Computed values

compound; symmetry; case; theory; remark; result
tetragonal Pt3Cu2Al10; I4/mmm, tetragonal; neutral aluminum vacancy defect (next to 6 Al, 2 Cu and 2 Pt), supercell size: 30 atoms, reference: pure elements; MACE-MPA-0 (machine-learned potential); -; E_form 2.06 eV
monoclinic AlInB6N6P2; C2, monoclinic; -; SevenNet-0 (machine-learned potential); doubtful: it includes the strain energy of another functional's geometry; E_f -0.49 eV per atom